Computed values

| Compound | Space group | Method | Absorptive part of the interband relative permittivity at 3 eV | Absorptive part of the interband relative permittivity at 5 eV |
|---|---|---|---|---|
| PtAgAu4 | Cmc21 | r2SCAN | 8.5 | 5.0 |